Calculated properties

CCSD(T)//ωB97X-D3(BJ) predicts that the gas-phase dissociative electron attachment e⁻ + IrH(chd) → Ir(chd)⁻ + H (chd: 1,3-cyclohexadiene) (remark: not checked against measurements; some of this molecule's thresholds have a large triples correction) has a thermochemical threshold energy at 0 K of 3.02 eV.
PBE0-D3(BJ)//ωB97X-D3(BJ) predicts that the gas-phase dissociative ionization e⁻ + Sb(NEtMe)2(OH) → Sb(NEtMe)(OH)⁺ + NEtMe + 2 e⁻ (remark: not checked against measurements) has a thermochemical threshold energy at 0 K of 8.56 eV.
ωB97M-V//ωB97X-D3(BJ) predicts that the electron-impact appearance of py⁺ from gaseous WCl5(py), with neutral WCl5 and 2 e⁻ as co-products (py: pyridine) (remark: not checked against measurements) has a thermochemical threshold energy at 0 K of 10.43 eV.
B2GP-PLYP-D3(BJ)//ωB97X-D3(BJ) predicts that the gas-phase ion-pair formation e⁻ + NbCl5(SMe2) → NbCl4(SMe2)⁺ + Cl⁻ + e⁻ (remark: not checked against measurements) has a thermochemical threshold energy at 0 K of 6.58 eV.
PBE0-D3(BJ)//ωB97X-D3(BJ) gives the gas-phase ion-pair formation e⁻ + NbCl5(C2H4) → NbCl4(C2H4)⁺ + Cl⁻ + e⁻ (remark: not checked against measurements) a thermochemical threshold energy at 0 K of 6.90 eV.
r²SCAN-D4//ωB97X-D3(BJ) predicts that the gas-phase dissociative ionization e⁻ + Cr(CO)5(SMe2) → Cr(CO)5⁺ + Me2S + 2 e⁻ (remark: not checked against measurements; the double hybrid and the other functionals disagree; a ground state's spin is unsure) has a thermochemical threshold energy at 0 K of 9.86 eV.
B2GP-PLYP-D3(BJ)//ωB97X-D3(BJ) gives the gas-phase ion-pair formation e⁻ + MnCp(CO)(PF3) → MnCp(PF3)⁻ + CO⁺ + e⁻ (remark: not checked against measurements; a ground state's spin is unsure; spin-contaminated) a thermochemical threshold energy at 0 K of 14.99 eV.
CCSD(T)//ωB97X-D3(BJ) predicts that the gas-phase dissociative ionization e⁻ + ZrCp(NH2)2 → Zr(NH2)2 + Cp⁺ + 2 e⁻ (remark: not checked against measurements; a ground state's spin is unsure) has a thermochemical threshold energy at 0 K of 13.09 eV.